{"compound": "K₂Pt₂Ge", "space_group": "#71", "method": "DFT (r2SCAN)", "total DOS at the Fermi energy [per eV per atom]": 0.434}
{"compound": "Nb₆InSb", "space_group": "#200", "method": "DFT (r2SCAN)", "total DOS at the Fermi energy [per eV per atom]": 1.225}